Simulation summary

With r2SCAN, we obtain for Ag6InO8Cl in Fm-3m a Bader partial charge averaged over Ag sites of 1.05 e, a Bader partial charge averaged over In sites of 1.97 e, a Bader partial charge averaged over Cl sites of -0.76 e and a Bader partial charge averaged over O sites of -0.94 e. With r2SCAN, we obtain for MnAu3Zn4 in C2/m, monoclinic a Bader partial charge averaged over Mn sites of 0.64 e, a Bader partial charge averaged over Au sites of -0.58 e and a Bader partial charge averaged over Zn sites of 0.27 e. Calculations on Nb2MoMn in Fm-3m with r2SCAN yield a Bader partial charge averaged over Nb sites of 0.62 e, a Bader partial charge averaged over Mo sites of -0.71 e and a Bader partial charge averaged over Mn sites of -0.52 e. Calculations on Cs3Ba2UTe6 in C2/m, monoclinic with r²SCAN+rVV10 yield a Bader partial charge averaged over Cs sites of 0.76 e, a Bader partial charge averaged over Ba sites of 1.40 e, a Bader partial charge averaged over U sites of 1.81 e and a Bader partial charge averaged over Te sites of -1.15 e. With r²SCAN+rVV10, we obtain for Cs4PbGe3Cl12 in Im-3m a Bader partial charge averaged over Cs sites of 0.89 e, a Bader partial charge averaged over Pb sites of 1.29 e, a Bader partial charge averaged over Ge sites of 1.18 e and a Bader partial charge averaged over Cl sites of -0.70 e. Calculations on V2FeCoIr2Al2 in P-4m2 with r2SCAN yield a Bader partial charge averaged over V sites of 1.19 e, a Bader partial charge averaged over Fe sites of -0.31 e, a Bader partial charge averaged over Co sites of -0.50 e, a Bader partial charge averaged over Ir sites of -2.82 e and a Bader partial charge averaged over Al sites of 2.04 e. With r2SCAN, we obtain for Nb2Co3B2 in C2/m, monoclinic a Bader partial charge averaged over Nb sites of 1.30 e, a Bader partial charge averaged over Co sites of -0.28 e and a Bader partial charge averaged over B sites of -0.88 e. Calculations on PdCu4Zn in C2/m with r2SCAN yield a Bader partial charge averaged over Pd sites of -0.46 e, a Bader partial charge averaged over Cu sites of 0.03 e and a Bader partial charge averaged over Zn sites of 0.32 e. With r²SCAN+U, we obtain for Mn2Ti3V(PO4)6 in P1, triclinic a Bader partial charge averaged over Mn sites of 1.63 e, a Bader partial charge averaged over Ti sites of 2.38 e, a Bader partial charge averaged over V sites of 2.09 e, a Bader partial charge averaged over P sites of 3.91 e and a Bader partial charge averaged over O sites of -1.50 e. Calculations on MgZr2Sn in I4/mmm with r2SCAN yield a Bader partial charge averaged over Zr sites of 0.34 e and a Bader partial charge averaged over Sn sites of -1.94 e. With r²SCAN+rVV10, we obtain for C8H12Cl3N5Os in C2/c, monoclinic a Bader partial charge averaged over Os sites of 1.87 e, a Bader partial charge averaged over C sites of 0.23 e, a Bader partial charge averaged over N sites of -0.77 e, a Bader partial charge averaged over H sites of 0.16 e and a Bader partial charge averaged over Cl sites of -0.58 e. Calculations on BaCuCrTe3 in Cmcm with r²SCAN+rVV10 yield a Bader partial charge averaged over Ba sites of 1.37 e, a Bader partial charge averaged over Cu sites of 0.17 e, a Bader partial charge averaged over Cr sites of 1.04 e and a Bader partial charge averaged over Te sites of -0.86 e. With r2SCAN, we obtain for IrZn2 in Cmcm a Bader partial charge averaged over Ir sites of -0.91 e and a Bader partial charge averaged over Zn sites of 0.46 e. Calculations on Ti3MnRh2Ga3 in P-62m, hexagonal with r2SCAN yield a Bader partial charge averaged over Ti sites of 1.26 e, a Bader partial charge averaged over Mn sites of -1.25 e, a Bader partial charge averaged over Rh sites of -1.05 e and a Bader partial charge averaged over Ga sites of -0.14 e. With r2SCAN, we obtain for Hf2TiNi2Pd2As4 in Pm a Bader partial charge averaged over Hf sites of 1.73 e, a Bader partial charge averaged over Ti sites of 1.41 e, a Bader partial charge averaged over Ni sites of -0.13 e, a Bader partial charge averaged over Pd sites of -0.48 e and a Bader partial charge averaged over As sites of -0.91 e. Calculations on C15H15NO5 in P-1, triclinic with r²SCAN+rVV10 yield a Bader partial charge averaged over C sites of 0.28 e, a Bader partial charge averaged over H sites of 0.23 e, a Bader partial charge averaged over O sites of -1.24 e and a Bader partial charge averaged over N sites of -1.37 e.